Calculated properties

| Crystal | Space group | System | Theory | Remark | Result |
|---|---|---|---|---|---|
| alpha-quartz silicon(IV) oxide | - | pair made of an O vacancy and F on the O site (V(O)–F(O)), charge 0, spin 1/2, about C1 symmetry, nucleus: O with 2 Si at 1.61 Å, 3.47 Å from the atom with the most spin | HSE06 | - | ¹⁷O A_iso -11.3 MHz; anisotropic ¹⁷O hyperfine coupling constant b (A∥ = a + 2b) -2.94 MHz; nuclear quadrupole coupling constant of ¹⁷O -5.56 MHz; η_Q 0.19; net spin within the atom's Voronoi cell 0.036 electrons; s-orbital spin population in the atom's PAW sphere 0.001 electrons |
| the Σ13 (320)[001] symmetric tilt grain boundary in rutile TiO2 | - | - | r2SCAN | not checked against measurements | bulk W_sep on the GB planes 2.56 J/m² |
| 4H-carborundum | - | Au on the Si site (Au(Si)), in its lowest form at each charge | DD-r2SCAN | not checked against measurements | acceptor ionization energy (−/0) 1.73 eV; rate of change with pressure of E_T − E_V for the (0/-1) level 4 meV/GPa; rate of change with pressure of E_C − E_T for the (0/-1) level -1 meV/GPa |
| COD overlayer on Rh(111) | - | 1.01 nm² cell, cod: 1,5-cyclooctadiene | r2SCAN+rVV10//rev-vdW-DF2 | not checked against measurements; at best metastable in rev-vdW-DF2; a forced packing, past saturation; the slab's lower magnetic state isn't used | average adsorption energy per adsorbate at a coverage of 5.0 nm⁻² (negative if bound) 0.84 eV |
| electron-induced cleavage of a free AsO(OH) molecule into neutral AsO, the OH⁺ fragment ion and 2 outgoing electrons | - | - | CCSD(T)//ωB97X-D3(BJ) | not checked against measurements | thermochemical threshold at 0 K 16.87 eV |
| gas-phase reaction AlMe2(tBu) → AlHMe2 + Me2C=CH2 | - | - | ωB97M-V//PBE0-D3(BJ) | not checked against measurements | enthalpy change of the reaction at 298 K 87.7 kJ/mol; reaction Gibbs energy, Δ_rG, at T = 298 K and p = 1 bar 42 kJ/mol; reaction Gibbs energy, Δ_rG, at T = 500 K and p = 1 bar 9 kJ/mol; reaction Gibbs energy, Δ_rG, at T = 700 K and p = 1 bar -24 kJ/mol |
| Rh2Si | Pnma | (110) face, outer planes as cut: Si/Si/Rh/Rh at depths of 0.0/0.2/0.4/0.8 Å, axes: 5.5 × 3.9 × 7.4 Å | optB88-vdW//rev-vdW-DF2 | not checked against measurements | vacuum work function 4.9 eV |
| [GeCl2(OH)2(H2O)] (solvent: water) | - | trigonal bipyramidal, singlet | B3LYP-D4/C-PCM with no outer waters | - | distance from the most positive H to its bonded O atom 0.974 Å; zero-point vibrational energy (ZPVE) 145.5 kJ/mol; coordination number of the Ge center 5 |
| loss of one H atom from adsorbed CHCHCHCHCHCH to the Co(0001) surface, leaving CHCHCHCHCHC* and H* | - | - | RPBE//rev-vdW-DF2 | - | E_TS − E_IS, with the adsorbed reactant as initial state 0.54 eV |
| amorphous Ga-Zn-O with Ga:Zn = 1:5 | - | O atom (bonded to 1 Ga and 2 Zn; 2.49 Å from the defect) at an O vacancy holding one H (charge -1; as H on metal; the missing O was bonded to 1 Ga and 3 Zn; nearest metals Zn at 1.4 Å, Zn at 1.9 Å, Zn at 2.0 Å, Ga at 2.3 Å and Zn at 3.3 Å) | r2SCAN | not checked against measurements; a learned potential made the glass; it may ionize in a larger cell; metals trap two of the electrons, and in HSE06 such forms are almost never as stable as charge +1; without the cell's charged background, about 0.2 eV higher per unit of positive charge; with the core hole its sign may differ | O 1s XPS binding energy shift (initial-state approximation) referenced to the mean of all O sites in the defect-free film -0.55 eV; initial-state ΔBE(O 1s) vs. the same atom without the defect -0.12 eV |
| regular Si-O bond near the interface of SiO2 on Si0.5Ge0.5(001) strained to Si | - | 0.6 Å into the Si0.5Ge0.5 from interface 1, total charge 0, reaction: Si-O + H2 → Si-H + H-O | r2SCAN+rVV10 | one path at one site in one model; not checked against measurements | reverse reaction barrier 0.67 eV |
| amorphous In-Ga oxide (In:Ga = 1:2) | - | Ga atom (neighbours O at 1.80, 1.90, 1.96 and 2.24 Å; nearest metal Ga at 2.68 Å; 1.64 Å from the defect) with the most spin in its sphere at an O vacancy (charge +1; the missing O was bonded to 3 Ga; nearest metals Ga at 1.6 Å, Ga at 1.9 Å, Ga at 2.2 Å, In at 3.2 Å and Ga at 3.7 Å) | r2SCAN | not checked against measurements; a learned potential made the glass; this method's Ga and In couplings were 30 to 70% too small in two measured radicals; the isotropic part lacks core polarization; this form is never the stable one in HSE06 | A_iso(⁶⁹Ga) 1480 MHz; principal value of A(⁶⁹Ga) with the smallest magnitude 1422 MHz; intermediate-magnitude ⁶⁹Ga A-tensor principal component 1423 MHz; largest-magnitude ⁶⁹Ga A-tensor principal component 1594 MHz |
| N interstitial in an electrode/dielectric/electrode stack of (010)-oriented monoclinic HfO2 between Pt(111) | - | 1.2 Å from the electrode's outer plane at interface 1, 9.4×10¹³ per cm² | HSE06 | one site in one model; run without spin; only its sign was checked against measurements | ΔΦ_B,n (> 0 when the effective work function increases) 0.05 eV |
| W substituting for Ti at the (113) twin boundary in C54 TiSi2 | - | substituting on the most compressed Ti site, one solute atom per 0.72 nm², with a the shortest axis and c the longest | r2SCAN | not checked against measurements | solute segregation energy, referenced to a substitutional site in bulk TiSi2 (negative values favour segregation) 0.29 eV |
| S at the Σ9 (221)[1-10] symmetric tilt grain boundary in fcc Ir | - | 1.13 solute atoms per nm² | r2SCAN | this method missed its lab check | E_seg at the most stable site (reference: most stable site in bulk Ir, negative = bound) -1.55 eV |
| β-Si3N4(0001) functionalized with NH2 at 6.0/nm² and NH at 6.0/nm² | - | gain peak (mostly the antisymmetric C-H stretch of CH3 bonded to N) in the infrared difference spectrum (after less before, reacting groups only, field normal to the surface, 20 cm-1 line width) of the step N-H* + SiMe2(NMe2)2 → N-SiMe(NMe2)2* + CH4, 1.5 nm² cell | r2SCAN+rVV10 | not checked against measurements; the product may have lower forms | IR band strength gained per cell, quoted for a single line with the same peak height 25 km/mol |